| Compound | Symmetry | Case | Functional | Remark | Result |
|---|---|---|---|---|---|
| ordered Mg₀.₄Cd₀.₆S₀.₈Se₀.₂ | Imm2 | (010) surface, 8.2 Å thin film | r2SCAN+rVV10 | - | E_vac − E_VBM 6.06 eV |
| As₄S₃SiY₈ | R3̄m | neutral antisite S on the As sublattice (S_As) (site 1 of 2), 32-atom host supercell | SOGGA | - | average DOS within approximately ±0.4 eV of the Fermi level 0.269 states/eV per atom |
| ordered CaPd₂Sn₀.₅Si₁.₅ | P4̄m2 | substitutional In on the Sn site (In_Sn), sublattice concentration 1/4 | PET-OMAD-S (machine-learned potential) | - | substitutional energy 0.18 eV |
| GeSi₂Sr₃Zn₃ | R32 | - | PET-OMat-S (machine-learned potential) | - | E_f -0.45 eV/atom |
| VGe2 | I4/mmm | - | HSE06 | - | theoretical VBM–CBM gap 0.00 eV |
| Cd2GeSe4 | I-42m | (101) surface, 10.5 Å film | r2SCAN+rVV10 | - | electron affinity (EA) 4.11 eV |
| InSn2Sb3 | I4/mmm | S substituting for Sb (next to 1 In and 5 Sn), 1 in 15 | r2SCAN | doubtful | average DOS within approximately ±0.4 eV of the Fermi level 0.434 states/eV per atom |
| H₄Na₂NiO₁₀Se₂ | P1̄ | substitutional Te on the Se site (Te_Se), sublattice concentration 1/4 | TM | doubtful: it includes the strain energy of another functional's geometry | substitutional energy -0.36 eV |